Simulation summary

- Au1 In2 Ni1 Pd1 (space group No. 156): DFT (r2SCAN) lattice constant a 4.426 angstrom, c-axis lattice parameter 10.73 angstrom, crystal density 10.80 g/cc, nearest-neighbor distance averaged over all atoms 2.591 angstrom, shortest interatomic distance 2.526 angstrom
- Ag2Cu7 (space group R-3), Pt substituting for Cu (next to 6 Ag and 6 Cu), 1 in 28: DFT-PBEsol density of electronic states g(E) within roughly 0.4 eV on either side of the Fermi level 0.302 states/eV per atom
- Ga7Al3 (space group C2/m), (110) surface, 15.3 Å film: r2SCAN+D4 computed bandgap energy 0.00 eV
- W4Mo (space group I4/m), (100) surface, 7.0 Å film: r2SCAN+rVV10 computed bandgap energy 0.00 eV
- Co2 Fe7 (space group No. 164), (0001) surface plane, 21.8 Å film: DFT-PBEsol magnetic moment per atom 2.33 μ_B/atom
- ordered CsCl0.75Br0.25 (space group No. 139): PBEsol+D3 (remark: doubtful) hole effective mass (harmonic mean over directions) 1.577 m₀
- Hf2 Pt1 V3 (space group No. 166), neutral Pt-on-Hf antisite, 24-atom cell: rev-vdW-DF2 density of electronic states g(E) within roughly 0.4 eV on either side of the Fermi level 1.068 states/eV per atom
- B4 Mo1 U1 (space group No. 65): DFT (r2SCAN) (remark: doubtful) E_f -0.58 eV atom⁻¹